1. HfMo2 in P63/mmc: r²SCAN mass density 11.41 g/cc, decomposition energy ΔEd (compound minus competing phases) 24 meV atom⁻¹, cohesive energy of the solid 6.02 eV per atom, DOS at the Fermi level 0.52 per eV per atom [observed: HfMo2 (phase not stated): density 11.5 g/cm³ (approximate)]
2. Ra2ZnN2 in I4/mmm: HSE06 calculated bandgap 1.06 eV
3. maleevite (BaSi2B2O8), temperature: 300: Boltzmann equation in r2SCAN r2SCAN BTE lattice thermal conductivity at room temperature, averaged over x, y and z 4.48 W/mK, r2SCAN phonon thermal conductivity κph in the direction of poorest heat conduction at room temperature 3.73 W/mK, r2SCAN anisotropy ratio (max/min) of the lattice thermal conductivity κL at room temperature 1.6, average frequency-normalised phonon broadening at room temperature at the r2SCAN level 1.2 %, relative coherence contribution to the lattice thermal conductivity at room temperature (BTE, r2SCAN) 12 %
4. tetragonal Zn3Ge5As8 in P-4, No. 81: r²SCAN mass density 5.13 g/cc, decomposition energy ΔEd (compound minus competing phases) 99 meV atom⁻¹, cohesive energy of the solid 3.01 eV per atom, DOS at the Fermi level 0.25 per eV per atom
5. monoclinic CaAl2O4 in P21/c, No. 14: r2SCAN, of the electrons alone, at long wavelengths refraction index 1.678, optical birefringence 0.027 [observed: refractive index 1.643 (at 589 nm), size of the birefringence 0.02 (single crystal, at 589 nm)]
6. RbSc(SO4)2 in C2/m: r2SCAN+rVV10 calculated bandgap 5.04 eV
7. orthorhombic Na2Si2Se5 in Cmcm, No. 63: r2SCAN+rVV10 mass density 3.49 g/cc, decomposition energy ΔEd (compound minus competing phases) -9 meV atom⁻¹, cohesive energy of the solid 3.67 eV per atom [observed: Na2Si2Se5 (phase not stated): density 3.47 g/cm³ (orthorhombic, experimental density)]
8. rhombohedral K2Sr2Pt in R-3m, No. 166: r2SCAN+rVV10 lowest plasma energy Ep over electric-field directions 3.12 eV, solar absorptivity of a planar surface 43 %